{"formula": "ThAu2AlSi (thorium gold aluminum silicide)", "sg": "P4/nmm", "case": "(103) surface", "xc": "r2SCAN", "remark": "on (103), with the saddle 0.12 eV below the gas", "kinetic barrier to dissociative adsorption of NH3 gas with the r2SCAN meta-GGA [eV]": 0.00}
{"formula": "K2Sc6Te9 (potassium scandium telluride)", "sg": "P-62m", "xc": "PBEsol", "enthalpy of formation [eV per atom]": -1.25}